Calculated properties

We ran r2SCAN on Cl substituting for O (5-fold site) in LaTiNO2 [I212121] (25% Cl) and found that its total magnetic moment per cell is 1 Bohr magnetons and its largest atomic spin magnetic moment is 0.465 Bohr magnetons.
When the Zn3Ca2Ge(110) surface [No. 26] (t_film = 7.6 Å) is calculated with r2SCAN+SOC, the E_vac − EF is 4.24 eV.
We ran r2SCAN on neutral Va(Sr) in InPd3Sr2Ge4 [No. 115] (30-atom simulation cell) and found that its mean radial displacement of the defect's first coordination shell (positive outward) is -0.023 Å and its largest displacement magnitude among host-lattice atoms is 0.104 Å.
In experiments on Co2Np (Fd-3m), the ordered moment is 0.5 μB (cubic Laves phase (MgCu2 type), for Np, neutron diffraction or Mössbauer). We ran PBEsol on Co2Np [No. 227] and found that its average DOS within approximately ±0.4 eV of the Fermi level is 2.040 states/eV per atom, its degree of spin polarisation around EF is 48.60 % and its largest atomic spin magnetic moment is 2.352 Bohr magnetons.
When neutral N(i) in Zr4N3 [No. 139] (35-atom simulation cell, N-rich chemical potentials) is calculated with r2SCAN, the defect formation energy is -4.13 eV.
When the Ti2TaO6(001) surface [No. 136] (t_film = 8.9 Å) is calculated with HSE06, the largest atomic spin magnetic moment is 0.580 Bohr magnetons.
When Sc4Zr [C2/m] is calculated with PBEsol, the average DOS within approximately ±0.4 eV of the Fermi level is 1.496 states/eV per atom.
When the In4Pd(101) surface [No. 125] (t_film = 8.5 Å) is calculated with PBEsol, the average DOS within approximately ±0.2 eV of the Fermi level is 0.489 states/eV per atom.
When Ga3AlS4Se2 [No. 8] is calculated with PBEsol, the enthalpy of formation is -0.73 eV/atom.
We ran PBEsol on Fe(V) in VSe [No. 63] (on 1 of 16 sublattice sites) and found that its calculated energy of the lowest unoccupied state relative to the highest occupied state is 0.000 eV.
When Au(Cu) in Cu2AgPt [No. 139] (on 1 of 16 sublattice sites) is calculated with vdW-DF2 (remark: doubtful: it includes the strain energy of another functional's geometry), the substitution energy is 0.31 eV.
When a (11-20) surface slab of Sr2Ba5 (slab thickness ca. 10 Å, Miller indices {110} referred to the underlying cubic lattice) is calculated with vdW-DF3-opt2, the E_vac − EF is 2.67 eV.
When Rh2Co3La [No. 65] is calculated with optPBE-vdW, the average DOS within approximately ±0.4 eV of the Fermi level is 1.579 states/eV per atom, the degree of spin polarisation around EF is -44.58 % and the largest atomic spin magnetic moment is 1.514 Bohr magnetons.
When neutral S(i) in Zn4Hg2S3Se3 [No. 1] (24-site supercell, all Δμ = 0 relative to the elemental phases) is calculated with PET-OMat-S (machine-learned potential), the defect formation energy is 1.51 eV.
When the Ag2RbCl3(100) surface [No. 71] (t_film = 8.5 Å) is calculated with HSEsol, the ionisation energy is 6.30 eV.
When the InZn2AuLa(100) surface [No. 119] (t_film = 8.7 Å) is calculated with TASK, the calculated bandgap energy is 0.00 eV.